Calculated properties

With PBEsol, we obtain for B1 C1 K1 (space group P63/mmc) an elastic constant C44 of 50.29 GPa, a Poisson's ratio (Hill average) of 0.180, a longitudinal speed of sound in a polycrystal of 9.264 km/s, a transverse speed of sound in a polycrystal of 5.786 km/s and an elastic Debye temperature of 845.5 K.

With PBEsol, we obtain for CaRu2O6 (space group P-31m) an elastic constant C44 of 42.60 GPa, a Poisson's ratio (Hill average) of 0.318, a longitudinal speed of sound in a polycrystal of 5.681 km/s, a transverse speed of sound in a polycrystal of 2.937 km/s and an elastic Debye temperature of 423.0 K.

Calculations on As2 In3 Sb1 (space group P31m) with PBEsol yield an elastic constant C44 of 19.26 GPa, a Poisson's ratio (Hill average) of 0.301, a Vickers hardness (empirical estimate) of 3.491 GPa, a longitudinal speed of sound in a polycrystal of 3.797 km/s, a transverse speed of sound in a polycrystal of 2.026 km/s and an elastic Debye temperature of 216.2 K.

Calculations on Au1 Mo1 Ti2 (space group Fm-3m) with LDA yield an elastic constant C44 of 72.73 GPa, a Poisson's ratio (Hill average) of 0.350, a longitudinal speed of sound in a polycrystal of 5.190 km/s, a transverse speed of sound in a polycrystal of 2.490 km/s and an elastic Debye temperature of 336.3 K.

With SevenNet-0 (machine-learned potential), we obtain for Au1 Ge2 In1 O6 (space group R3) an elastic constant C44 of 33.38 GPa, a Poisson's ratio (Hill average) of 0.310, a longitudinal speed of sound in a polycrystal of 4.588 km/s, a transverse speed of sound in a polycrystal of 2.406 km/s and an elastic Debye temperature of 356.4 K.

With PET-OMat-S (machine-learned potential), we obtain for Sc2HfCu (space group P4/mmm) an elastic constant C44 of 50.31 GPa, a Poisson's ratio (Hill average) of 0.291, a longitudinal speed of sound in a polycrystal of 4.333 km/s, a transverse speed of sound in a polycrystal of 2.352 km/s and an elastic Debye temperature of 287.0 K.

Calculations on P1 Ti6 (space group P-31m) with PET-OMAD-S (machine-learned potential) yield an elastic constant C44 of 50.15 GPa, a Poisson's ratio (Hill average) of 0.328, a longitudinal speed of sound in a polycrystal of 6.099 km/s, a transverse speed of sound in a polycrystal of 3.088 km/s and an elastic Debye temperature of 399.6 K.

Calculations on Al1 Ba1 Sc1 (space group I4/mmm) with PBEsol yield an elastic constant C44 of 13.18 GPa, a Poisson's ratio (Hill average) of 0.250, a longitudinal speed of sound in a polycrystal of 3.852 km/s, a transverse speed of sound in a polycrystal of 2.224 km/s and an elastic Debye temperature of 233.7 K.

With PET-OMat-S (machine-learned potential), we obtain for Al3 As3 Bi1 In1 (space group P3m1) an elastic constant C44 of 24.50 GPa, a Poisson's ratio (Hill average) of 0.271, a longitudinal speed of sound in a polycrystal of 4.349 km/s, a transverse speed of sound in a polycrystal of 2.436 km/s and an elastic Debye temperature of 268.0 K.

With PET-OMAD-S (machine-learned potential), we obtain for Ge1 Si4 Sn1 (space group P3m1) an elastic constant C44 of 32.75 GPa, a Poisson's ratio (Hill average) of 0.273, a Vickers hardness (empirical estimate) of 5.840 GPa, a longitudinal speed of sound in a polycrystal of 5.770 km/s, a transverse speed of sound in a polycrystal of 3.223 km/s and an elastic Debye temperature of 378.0 K.

With PET-OMAD-S (machine-learned potential), we obtain for strontium diazenide (space group I4/mmm) an elastic constant C44 of 13.15 GPa, a Poisson's ratio (Hill average) of 0.339, a longitudinal speed of sound in a polycrystal of 5.155 km/s, a transverse speed of sound in a polycrystal of 2.545 km/s and an elastic Debye temperature of 347.0 K.

Calculations on Ta4Cr3 (space group P6/mmm) with PET-OMat-S (machine-learned potential) yield an elastic constant C44 of 85.52 GPa, a Poisson's ratio (Hill average) of 0.316, a longitudinal speed of sound in a polycrystal of 5.075 km/s, a transverse speed of sound in a polycrystal of 2.632 km/s and an elastic Debye temperature of 351.7 K.

With SevenNet-l3i5 (machine-learned potential), we obtain for Cl1 La1 O2 Pb1 (space group I4mm) an elastic constant C44 of 3.46 GPa, a Poisson's ratio (Hill average) of 0.300, a longitudinal speed of sound in a polycrystal of 2.627 km/s, a transverse speed of sound in a polycrystal of 1.405 km/s and an elastic Debye temperature of 165.8 K.

With PET-OMat-S (machine-learned potential), we obtain for Bi1 In1 S2 (space group R3m) an elastic constant C44 of 6.42 GPa, a Poisson's ratio (Hill average) of 0.308, a longitudinal speed of sound in a polycrystal of 2.556 km/s, a transverse speed of sound in a polycrystal of 1.347 km/s and an elastic Debye temperature of 148.2 K.

With PET-OMat-S (machine-learned potential), we obtain for TiNi5Sb (space group P4/mmm) an elastic constant C44 of 77.63 GPa, a Poisson's ratio (Hill average) of 0.312, a longitudinal speed of sound in a polycrystal of 5.435 km/s, a transverse speed of sound in a polycrystal of 2.844 km/s and an elastic Debye temperature of 397.9 K.

With PET-MAD-S 1.6 (machine-learned potential), we obtain for Ge5 Pb3 (space group R3m) an elastic constant C44 of 10.32 GPa, a Poisson's ratio (Hill average) of 0.348, a longitudinal speed of sound in a polycrystal of 2.746 km/s, a transverse speed of sound in a polycrystal of 1.325 km/s and an elastic Debye temperature of 144.6 K.

Calculations on rutile-type zirconia (space group P42/mnm) with PBEsol yield an elastic constant C44 of 94.22 GPa, a highest zone-centre vibration of the computed cell of 768.4 cm⁻¹ and a Poisson's ratio (Hill average) of 0.305. In experiments on ZrO2 (phase not stated), the Poisson's ratio is 0.31 (engineering ceramic).

Calculations on hcp gallium (space group P63/mmc) with PBEsol yield an elastic constant C44 of -5.04 GPa.

With PET-OMAD-S (machine-learned potential), we obtain for LiCaRuGa3 (space group R3m) an elastic constant C44 of 51.13 GPa, a Poisson's ratio (Hill average) of 0.275, a longitudinal speed of sound in a polycrystal of 4.944 km/s, a transverse speed of sound in a polycrystal of 2.756 km/s and an elastic Debye temperature of 354.0 K.

Calculations on Cd1 Hg3 Se6 Zn2 (space group P3m1) with PET-MAD-S 1.6 (machine-learned potential) yield an elastic constant C44 of 15.65 GPa, a Poisson's ratio (Hill average) of 0.345, a longitudinal speed of sound in a polycrystal of 3.311 km/s, a transverse speed of sound in a polycrystal of 1.610 km/s and an elastic Debye temperature of 179.1 K.

Calculations on In3 Nb1 Te2 (space group I4/mmm) with MACE-MPA-0 (machine-learned potential) (remark: doubtful: it relaxed to a cell whose proportions differ from the given one's by over 8%) yield an elastic constant C44 of 7.72 GPa, a Poisson's ratio (Hill average) of 0.332, a longitudinal speed of sound in a polycrystal of 3.057 km/s, a transverse speed of sound in a polycrystal of 1.534 km/s and an elastic Debye temperature of 164.0 K.

Calculations on Ta2 W1 Zr1 (space group P4/mmm) with EAM (force field) yield an elastic constant C44 of 94.34 GPa, a Poisson's ratio (Hill average) of 0.337, a longitudinal speed of sound in a polycrystal of 4.411 km/s, a transverse speed of sound in a polycrystal of 2.187 km/s and an elastic Debye temperature of 277.9 K.

With SevenNet-0 (machine-learned potential), we obtain for Mn2 O6 Ti1 (space group P-31m) (remark: not the ground state) an elastic constant C44 of 98.72 GPa, a Poisson's ratio (Hill average) of 0.334, a longitudinal speed of sound in a polycrystal of 8.616 km/s, a transverse speed of sound in a polycrystal of 4.301 km/s and an elastic Debye temperature of 668.9 K.

Calculations on ScCu2Ga4 (space group R-3m) with SevenNet-0 (machine-learned potential) (remark: doubtful: it relaxed to a cell whose proportions differ from the given one's by over 8%) yield an elastic constant C44 of 6.21 GPa, a Poisson's ratio (Hill average) of 0.440, a longitudinal speed of sound in a polycrystal of 3.770 km/s, a transverse speed of sound in a polycrystal of 1.233 km/s and an elastic Debye temperature of 164.9 K.

Calculations on Ba1 La1 Pt2 Zn2 (space group P-3m1) with r²SCAN yield an elastic constant C44 of 16.67 GPa, a Poisson's ratio (Hill average) of 0.410, a longitudinal speed of sound in a polycrystal of 3.063 km/s, a transverse speed of sound in a polycrystal of 1.199 km/s and an elastic Debye temperature of 139.6 K.

With PET-OMat-S (machine-learned potential), we obtain for Cd1 Cs2 P2 Zn1 (space group P-6m2) an elastic constant C44 of 11.00 GPa, a Poisson's ratio (Hill average) of 0.252, a longitudinal speed of sound in a polycrystal of 3.415 km/s, a transverse speed of sound in a polycrystal of 1.965 km/s and an elastic Debye temperature of 205.3 K.

With PBEsol, we obtain for Cd3 Mn2 Se1 Te4 (space group I-4m2) (remark: not the ground state) an elastic constant C44 of 17.88 GPa, a largest spin moment on one atom of 4.354 μB, a Poisson's ratio (Hill average) of 0.367, a longitudinal speed of sound in a polycrystal of 3.348 km/s, a transverse speed of sound in a polycrystal of 1.534 km/s and an elastic Debye temperature of 163.4 K.

Calculations on Hf3CN2 (space group I4/mmm) with SevenNet-l3i5 (machine-learned potential) yield an elastic constant C44 of 125.3 GPa, a Poisson's ratio (Hill average) of 0.271, a longitudinal speed of sound in a polycrystal of 5.802 km/s, a transverse speed of sound in a polycrystal of 3.252 km/s and an elastic Debye temperature of 470.6 K.

Calculations on chalcopyrite MgSnAs2 (space group I-42d) with PBEsol yield an elastic constant C44 of 30.49 GPa, a highest zone-centre vibration of the computed cell of 284.2 cm⁻¹, a Poisson's ratio (Hill average) of 0.316, a longitudinal speed of sound in a polycrystal of 4.256 km/s, a transverse speed of sound in a polycrystal of 2.207 km/s and an elastic Debye temperature of 243.4 K.

Calculations on In1 Mg1 Y2 (space group Fm-3m) with r²SCAN yield an elastic constant C44 of 57.48 GPa and a Poisson's ratio (Hill average) of 0.261.

With PET-OMAD-S (machine-learned potential), we obtain for Hf1 P2 Sc1 (space group I41/amd) an elastic constant C44 of 42.42 GPa, a Poisson's ratio (Hill average) of 0.266, a longitudinal speed of sound in a polycrystal of 5.767 km/s, a transverse speed of sound in a polycrystal of 3.256 km/s and an elastic Debye temperature of 414.5 K.

Calculations on Ge7 Si3 (space group R3m) with MACE-MPA-0 (machine-learned potential) yield an elastic constant C44 of 37.51 GPa, a Poisson's ratio (Hill average) of 0.262, a Vickers hardness (empirical estimate) of 6.482 GPa, a longitudinal speed of sound in a polycrystal of 5.505 km/s, a transverse speed of sound in a polycrystal of 3.125 km/s and an elastic Debye temperature of 367.0 K.